With RPBE ΔSCF on r²SCAN+rVV10 geometries, we obtain for a surface Cu atom (bonded to 9 Cu, and to Fe of the adsorbate; 0.1 Å above the adsorbate-free surface's top heavy atom) beside reacted Fe(CO)5 (split into C4FeO4 (on Cu) and CO (on Cu)) on adsorbate-free Cu(111) (surface concentration Γ = 1.14 nm⁻²) (remark: its lab check passed, but had no case like this; other products may be lower) a core-level Cu 2p3/2 binding energy (from the Fermi level, calibrated to one measured line) of 932.60 eV and a core-level Cu 2p3/2 binding-energy shift (relative to the substrate's own line) of -0.21 eV.